First-principles data

| compound | space group | case | observed | method | remark | electron affinity [eV] |
|---|---|---|---|---|---|---|
| PtPdTe4 | P21/c | (001) surface, 6.6 Å film | - | DFT (PBE) | - | 4.08 |
| AlScO₃ | #161 | (11-20) facet, film 7.7 angstroms in thickness | - | DFT (PBE) | - | 2.86 |
| rocksalt AgCl | #225 | (001) facet, film 16.8 angstroms in thickness | AgCl (Fm-3m): electron affinity = 3 eV | DFT-LDA | - | 5.09 |
| fluorite CdF₂ | #225 | (111) facet, film 19.0 angstroms in thickness | CdF2 (fluorite, Fm-3m): electron affinity = 4 eV (single crystal, photoemission yield) | r2SCAN meta-GGA | - | 4.70 |
| Ga₂InAs₃ | #156 | (11-20) facet, film 8.2 angstroms in thickness | - | optB88-vdW | - | 3.89 |
| InAlO₃ | #194 | (10-10) facet, film 8.5 angstroms in thickness | - | optB88-vdW | - | 4.66 |
| CdPbSSe | #160 | (11-20) facet, film 10.4 angstroms in thickness | - | DFT (PBEsol) | - | 3.68 |
| ordered Sc₀.₅Al₀.₅N | #141 | (001) facet, film 4.2 angstroms in thickness | - | rev-vdW-DF2 | - | 2.80 |
| BiSbSeTe₂ | #11 | 2D sheet, 1 layer thick | - | r2SCAN+rVV10 | - | 4.38 |
| KMgAs | P4/nmm | (100) surface, 4.6 Å film | - | RPBE | - | 0.77 |
| CuI | #156 | 2D sheet, N = 3 layers | CuI (F-43m): electron affinity = 3 eV | r2SCAN+D3(BJ) | - | 2.63 |
| wurtzite SiC | - | (10-10) facet, slab thickness 8.0 Å, H-passivated | - | DFT-LDA | - | 2.34 |
| rutile-type SiO₂ | - | (001) facet, film 8.0 angstroms in thickness | SiO2 (amorphous): electron affinity = 0.9 eV (300 K, approximate) | r2SCAN meta-GGA | - | 3.83 |
| Au₂MgSiS₄ | #31 | 2D sheet, 1 layer thick | - | optB86b-vdW | - | 3.59 |
| ordered CdS₀.₅Se₀.₅ | #156 | (11-20) facet, film 6.4 angstroms in thickness | - | DFT (PBE) | - | 4.11 |
| monoclinic Li₂SO₄ | - | (001) facet, film 7.9 angstroms in thickness | - | DFT (PBE) | - | 1.44 |
| Hf₃Se₅S | - | 2D sheet | - | DFT-LDA | - | 5.24 |
| rocksalt KH | - | (001) facet, film 16.8 angstroms in thickness | - | r2SCAN+D3(BJ) | doubtful: the cell, or its vacuum, may be too small for this result | 0.40 |
| GeAsSe | #52 | 2D sheet, 1 layer thick | - | r2SCAN+rVV10 | - | 3.73 |
| Mo₂TeSSe₂ | - | 2D sheet | - | DFT-LDA | - | 4.12 |
| wurtzite AlN | P63mc | (11-20) surface, 7.8 Å film | AlN (P63mc): electron affinity = 1.9 eV | DFT (PBEsol) | - | 2.98 |
| SnO | #62 | 2D sheet, 1 layer thick | SnO (P4/nmm): electron affinity = 3.8 eV (printed film about 4 nm thick, UPS) | rVV10 | - | 3.04 |
| InBiS₃ | - | 2D sheet | - | HSE06@PBE | doubtful | 4.51 |
| zincblende Sn₀.₅Ge₀.₅ | - | (110) facet, slab thickness 10.8 Å, H-passivated | - | DFT (PBEsol) | - | 3.92 |